Computed values

Formula, Space group, System, Method, Remark, Result
Pb2ZrTiO6, R3m, "Pt on Pb's site, on the 3a site with 9 O neighbours at a mean 2.77 Å", DFT (r2SCAN), -, distance between Pt and its nearest neighbor O in the +4 charge state 1.94 angstrom; platinum displacement from the lattice site in the +4 charge state 1.60 angstrom; distance between Pt and its nearest neighbor O in the +3 charge state 1.94 angstrom; platinum displacement from the lattice site in the +3 charge state 1.68 angstrom; distance between Pt and its nearest neighbor O in the +2 charge state 2.02 angstrom; platinum displacement from the lattice site in the +2 charge state 1.90 angstrom
WC, P-6m2, "Sn migration by the vacancy mechanism, on W's site, paired with a vacancy of W", RPBE on r²SCAN geometries, not checked against measurements; activation energies built on it missed their lab check, "migration energy in the (001) plane 3.99 eV; upper bound on the 3D migration barrier 4.02 eV; highest saddle-point energy for solute jumps, relative to the most stable solute–vacancy pair 1.30 eV"
RhCl(CO)2 + B → Rh(CO)2 + BCl reaction with all species adsorbed on Rh(100), -, -, rev-vdW-DF2, this method missed its lab check, E_a relative to separately adsorbed reactants 0.71 eV
interstitial C defect in the near-interface region of an Al2O3/4H-SiC(0001) stack, -, "4.0 Å inside the a-Al2O3 layer from interface 2, the (000-1) C face of 4H-SiC, (1 Al, 2 O) bonding in the +2 charge state, 5 Al in the -4 charge state", hybrid DFT (HSE06), one site in one model; a metastable level; includes a wider rearrangement of the stack; not converged with the cell's size; this method missed its lab check; includes rebonding, vertical charge transition level (charge +1 to 0) above the valence-band maximum of 4H-SiC 3.15 eV; energy gained by relaxing the defect in charge state 0 from the geometry of charge state +1 2.55 eV; mass-weighted displacement ΔQ between charge states +1 and 0 16.3 amu^½ Å
Na substituting for Zn at the 180° domain wall on (21-30) in wurtzite ZnO, -, "IDB*-type boundary kinked every 2½ cells, advancing by displacement of its kinks, defect in the -1 charge state, 89 Å² of wall per defect", PBEsol on r²SCAN+rVV10 geometries, not checked against measurements, energy barrier for moving the defect-free domain wall over the same wall area 0.482 eV
the gas-phase oxidative addition CuCl + HBr → CuHBrCl, -, -, ωB97X-D3(BJ), -, Hirshfeld partial charge on the Cu atom of the first reactant 0.42 e; internuclear distance of the reacting Br–H bond in the second reactant 1.42 angstrom; Br–H Mayer bond order in the second reactant (reacting bond) 0.99; charge on the bromine centre in the second reactant by Hirshfeld partitioning -0.10 e
W_Ga-H complex near the a-SiO2/a-InGaZnO4 interface, -, "d_int = 0.3 Å (in a-InGaZnO4, from interface #1)", HISS, one site in one model; one charge is only metastable; the glass itself may hold the carrier; the passivant doesn't stay bonded at the defect; includes a wider rearrangement of the stack; its depth differs with its charge; not checked against measurements, "E(+2/+1) − E_V, with E_V of amorphous InGaZnO4 4.44 eV; E(+2/0) − E_V, with E_V of amorphous InGaZnO4 4.33 eV"
amorphous form of Ga2O3, -, "O atom (bonded to 3 Ga; 3.66 Å from the defect) at interstitial H (charge -1; as H on metal; nearest metals Ga at 1.6 Å, Ga at 2.3 Å, Ga at 3.0 Å, Ga at 3.1 Å and Ga at 3.2 Å)", LAK on r²SCAN geometries, such values missed their lab check; a learned potential made the glass; usually not the lowest form at this charge, C_Q (e²qQ/h) of ¹⁷O 4.61 MHz
the reaction Ru(CH3C(CH)C(CH2)CH3)(CO)3* → Ru(CO)3* + CH3C(CH)C(CH2)CH3* on Al/Ru-terminated RuAl(110), -, -, optB88-vdW//rev-vdW-DF2, this method puts whole depositions too far uphill, ΔE_rxn (species adsorbed separately) -0.13 eV
"an SnS-type monolayer of SnGeSSe (Ge and Se above, Sn and S below)", -, "in a form with no polar shift, on its own relaxed lattice", r²SCAN+rVV10, not checked against measurements, total energy with respect to the polar structure 99.89 meV per 4-atom cell
"hydroxylated α-Al2O3(0001), with 15.3 bridging OH per nm²", -, "band of the bend of OH bonded to two Al (the highest in wavenumber of 3 such; 2 modes per cell) at the reacting site after the step O-H* + (O)2HfCl2* → (O)3HfCl* + HCl (earlier: HfCl4 binds at O-H and loses Cl as HCl, then the grafted group loses Cl as HCl to another O-H), 1.4 nm² cell", DFT-PBEsol, "not checked against measurements; the product may have lower forms; rough, from few k-points", total in-plane IR intensity per cell (both components added) 790 km/mol
ordered GeSe0.25S0.75, P-1, "boron interstitial, ordered alloy", G0W0 from r²SCAN + r²SCAN+rVV10 relaxation energies, a lower state may be missing; a charge may not be stable; not converged with the cell's size; not checked against measurements, transition level ε(3+/2+) measured from the VBM 0.43 eV; transition level ε(2+/+) measured from the VBM 0.37 eV
"O-doped BAs (F-43m, 5.7×10²⁰ cm⁻³, 1.56% of As sites substituted)", -, "non-SOC calculation, ordered array of charge-neutral dopants, local symmetry C_2v, undoped lattice constants from r2SCAN", TASK on r²SCAN geometries, "not checked against measurements; another form is close in energy, and other methods may prefer it", "computed mean energy of the second-lowest majority-spin impurity band in the gap above the valence band edge 0.73 eV; computed lower edge of the second-lowest majority-spin in-gap impurity band relative to the valence band maximum 0.57 eV; computed second-lowest majority-spin in-gap impurity band, top above E_VBM 0.91 eV; occupation fraction of the 2nd-lowest majority-spin gap-state band 0.0 %; O character of the second-lowest majority-spin impurity band in the band gap 3 %; projected weight on the oxygen dopant's neighbours of the second-lowest majority-spin impurity band in the band gap 49 %"
alpha-quartz SiO2, P3221, "Ga on Si's site next to P on Si's site, charge +1, spin 1/2, about C1 symmetry, nucleus: O with 1 Si at 1.60 Å and 1 Ga at 1.75 Å, 2.92 Å from the atom with the most spin", PBEsol on HSE06 geometries, "HSE06, which gave the structure, may spread the hole too far", a_iso(¹⁷O) -2.13 MHz; anisotropic ¹⁷O hyperfine coupling constant b (A∥ = a + 2b) -18.7 MHz; C_Q(¹⁷O) -5.15 MHz; spin density integrated over the atom's Voronoi cell 0.120 electrons
gaseous BiI2, -, name: bismuth diiodide, G0W0@ωB97X-D3(BJ)//ωB97X-D3(BJ), not checked against measurements, "binding energy of occupied level 7, counted from the highest, with levels of like energy grouped 11.1 eV; binding energy of occupied level 8, counted from the highest, with levels of like energy grouped 11.5 eV; binding energy of occupied level 9, counted from the highest, with levels of like energy grouped 17.6 eV; binding energy of occupied level 10, counted from the highest, with levels of like energy grouped 18.3 eV; binding energy of occupied level 11, counted from the highest, with levels of like energy grouped 20.9 eV; binding energy of occupied level 12, counted from the highest, with levels of like energy grouped 21.9 eV"
RhAl, Pm-3m, Pt on Rh's site, DFT (r2SCAN), not checked against measurements, solution energy of Pt relative to bulk Pt and bulk Rh 0.56 eV
"non-crystalline Si2N2O with functional groups at areal densities of 1.7 nm⁻² (NH2), 3.4 nm⁻² (OH) and 3.4 nm⁻² (NH)", -, "etch step (*NH)2(*O)SiF + HF(g) + H2O(g) → (*NH)2SiF2 + *OH + H2O(g) (HF breaking the Si-O back bond, with H2O as the proton's relay), on the Si atom starting with Si–F (1.59 Å), Si–O (1.64 Å) and Si–N (1.69, 1.71 Å) bonds, rupture of the 1.64 Å bond, 1.18 nm² per cell", r²SCAN+rVV10, "this method missed its lab check on barriers; a lower path may exist; a proton is already shared or passed in the adsorbed state; its edge-sharing tetrahedra may be unusually reactive; one patch of a glass that a learned potential made; one site of one small amorphous model; the surface is metastable, as it has a lower form", E_act (adsorbed reactants → TS) 2.26 eV
iridium monosilicide (IrSi), Pnma, "substitutional zinc on the iridium site, element-rich limits at μ_i = μ_i(pure element) or where a vacancy formation energy reaches zero, other compounds neglected", RPBE on r²SCAN geometries, not checked against measurements, "defect formation energy of dissolved Zn, Ir-rich chemical potentials, bulk Zn reference 0.92 eV; defect formation energy of dissolved Zn, Si-rich chemical potentials, bulk Zn reference -0.41 eV"
La on Hf's site near the interface of amorphous HfO2 on amorphous InGaZn4O7, -, "0.8 Å into the amorphous HfO2 from interface 1, at a site bonded to 5 O", hybrid DFT (HSE06), one site in one model, "net spin magnetic moment in charge state +1 0.00 μB; distance from the La atom to its nearest bonded neighbor, O, in the +1 charge state 2.211 angstrom; IAO charge of the La atom, charge state +1 1.02 e"
reaction Sc(N(CH3)2)3* → Sc(N(CH3)2)2* + N(CH3)2* on Al/Sc-terminated Al3Sc(111) precovered with 10.3 Sc per nm², -, periodic surface cell of 2.03 square nanometres, harmonic transition-state theory on rev-vdW-DF2, "this method missed its lab check on clean surfaces' barriers; may be too fast, as any rise to the separated fragments isn't counted", log10(k_f/s⁻¹) at 200 °C 6.0; log10(k_f/s⁻¹) at 300 °C 7.1; log10(k_f/s⁻¹) at 400 °C 7.9; log10 of the reactive sticking coefficient at 300 °C 0.0
gas-phase ligand exchange WH2Cp2 + SiH3N(CH3)2 → WH(N(CH3)2)Cp2 + SiH4, -, -, ωB97X-D3(BJ), -, "distance between the W and H atoms of the reacting bond in the first reactant 1.70 angstrom; W-H Mayer BO (reacting bond, reactant 1) 0.90; Hirshfeld partial charge on the W atom of the first reactant 0.17 e; internuclear distance of the reacting Si–N bond in the second reactant 1.72 angstrom; Si–N Mayer bond order in the second reactant (reacting bond) 1.11; charge on the silicon centre in the second reactant by Hirshfeld partitioning 0.34 e"
w-aluminium nitride, -, "pair made of substitutional boron on the aluminum site and substitutional sulfur on the nitrogen site, charge 0, spin 1/2, about Cs symmetry, nucleus: Al with 4 N at 1.90 to 1.97 Å, 3.24 Å from the atom with the most spin", PBEsol on HSE06 geometries, this charge is never the stable one; the isotropic part lacks core polarization, ²⁷Al Fermi contact coupling A_iso 108 MHz; ²⁷Al anisotropic hyperfine constant b (A∥ = a + 2b) 2.94 MHz
"As DB with one Al, one Ga and one In back bond near the Al2O3/As-terminated In0.5Ga0.5As(001) interface", -, "1.0 Å into the In0.5Ga0.5As from interface 2, the lower As-terminated (001) face of In0.5Ga0.5As against Al2O3, total charge 0, reaction: As-H + HCl → As-Cl + H2", hybrid DFT (HSE06), "one path at one site in one model; an end point may not be fully relaxed; more than one step, with one saddle converged; the path dips below its end; not checked against measurements", "E_a,rev 0.74 eV"
*Ti(CH3)Cl3 + *AlI2 → *Ti(CH3)Cl2 + *AlClI2 on Al-terminated Al3Ti(110), -, -, harmonic transition-state theory on rev-vdW-DF2, this method missed its lab check on barriers, "log10 of the forward rate constant in s⁻¹ at 200 °C, per site at unit coverages 8.3; log10 of the forward rate constant in s⁻¹ at 300 °C, per site at unit coverages 9.1; log10 of the forward rate constant in s⁻¹ at 400 °C, per site at unit coverages 9.7; log10(k_rev/s⁻¹) at 300 °C, per site at unit coverages 11.0"